DFT results

With PBEsol, we obtain for wurtzite CdO (space group P63mc) (started as wurtzite) an elastic stiffness c44 of 17.67 GPa, a νH of 0.426, a polycrystalline P-wave velocity of 4.352 km/s, a S-wave velocity of the polycrystalline material of 1.565 km/s and an elastic Debye temperature θD of 208.7 K. As measured, CdO (cubic, Fm-3m) has a Debye temperature of 415 K.
With r²SCAN, we obtain for TlNiInF₆ (space group P312) (cell parameters taken from TlNiGaF₆) an elastic stiffness c44 of 18.21 GPa, a maximum local spin moment of 1.738 Bohr magnetons, a νH of 0.412, a polycrystalline P-wave velocity of 3.688 km/s, a S-wave velocity of the polycrystalline material of 1.429 km/s and an elastic Debye temperature θD of 191.9 K.
Calculations on Li₂NbVS₄ (space group P6̄m2) (cell parameters taken from Li₂NbVSe₄) with PET-OMat-S (machine-learned potential) yield an elastic stiffness c44 of 17.37 GPa, a νH of 0.036, a polycrystalline P-wave velocity of 4.209 km/s, a S-wave velocity of the polycrystalline material of 2.920 km/s and an elastic Debye temperature θD of 362.1 K.
With PET-OMat-S (machine-learned potential), we obtain for Nb₃CrC₂N₂ (space group P3m1) an elastic stiffness c44 of 55.01 GPa, a νH of 0.327, a polycrystalline P-wave velocity of 7.174 km/s, a S-wave velocity of the polycrystalline material of 3.637 km/s and an elastic Debye temperature θD of 553.6 K.